According to PET-MAD-S 1.6 (machine-learned potential), TiV₃Rh₁₂ (space group Im3̄m, cubic) has an E_f of -0.49 eV per atom. According to DFT-PBEsol, Ga₂AlF₆ (space group C2/m, monoclinic) has an E_f of -2.57 eV per atom. At the PET-MAD-S 1.6+D3(BJ) (machine-learned potential) level, C₄₈H₂₀Cl₄ (space group P1̄, triclinic) (remark: doubtful: the cell isn't fully relaxed) shows an E_f of -0.02 eV per atom. At the DFT-r2SCAN level, LaNiGe (space group P6₃/mmc, hexagonal) shows an E_f of -0.77 eV per atom. According to vdW-DF-cx, Y₂Sb (space group P4/nmm, tetragonal) has an E_f of -0.90 eV per atom. At the DFT-PBEsol level, CsLiInBi (space group R3m, rhombohedral) shows an E_f of -0.34 eV per atom. At the DFT-PBEsol level, Y4Po3Te (space group Pm-3m) shows an E_f of -1.07 eV per atom. At the DFT-PBEsol level, Pt₅NiZn₄ (space group P4/mmm, tetragonal) shows an E_f of -0.45 eV per atom. According to DFT-r2SCAN, InGa₆P₇ (space group R3, rhombohedral) has an E_f of -0.50 eV per atom. At the DFT-PBEsol level, AgHg2LaBi2 (space group P-3m1) shows an E_f of -0.33 eV per atom. According to r²SCAN+rVV10, Ti₃Se₂Te₄ (space group P6̄m2, hexagonal) has an E_f of -0.84 eV per atom. At the DFT-r2SCAN level, BaHgSi (space group P6₃/mmc, hexagonal) shows an E_f of -0.48 eV per atom. At the DFT-HSE06 level, Mg3HgAu2 (space group P4/mmm) (remark: doubtful: it includes the strain energy of another functional's geometry) shows an E_f of -0.48 eV per atom. According to PET-OMat-S (machine-learned potential), LiMnBi (space group P4/nmm, tetragonal) has an E_f of 0.06 eV per atom. At the DFT-PBEsol level, titanium(IV) carbide (space group P6₃/mmc, hexagonal) shows an E_f of -0.46 eV per atom. Experimentally, TiC (NaCl type, Fm-3m) has a formation enthalpy of -184.6 kJ/mol, or -0.9566 eV/atom (293 K). At the DFT-PBEsol level, ordered Ba₂Zn₀.₅Cd₀.₅ (space group P4/nmm, tetragonal) shows an E_f of -0.17 eV per atom. At the DFT-PBEsol level, ZnSiSb2 (space group Pna21) shows an E_f of 0.07 eV per atom. At the SevenNet-l3i5 (machine-learned potential) level, SrMnSn₃ (space group Pm3̄m, cubic) (remark: not the ground state) shows an E_f of -0.17 eV per atom. At the DFT-HSE06 level, ZrTe₃Se (space group Ama2, orthorhombic) shows an E_f of -0.73 eV per atom. At the PET-OMat-S (machine-learned potential) level, P₃AsS₆ (space group P2₁/m, monoclinic) (remark: doubtful: it includes the strain energy of another functional's geometry) shows an E_f of -0.01 eV per atom. At the TM level, AuAgPdSn (space group Ama2, orthorhombic) (remark: doubtful: it includes the strain energy of another functional's geometry) shows an E_f of -0.26 eV per atom. According to optB86b-vdW, CaTiAs2O8 (space group P-3) has an E_f of -2.13 eV per atom. At the DFT-PBEsol level, ZrRuSi (space group Imm2, orthorhombic) shows an E_f of -0.71 eV per atom. According to DFT-PBEsol, GaFe (space group Pm3̄m, cubic) has an E_f of -0.14 eV per atom.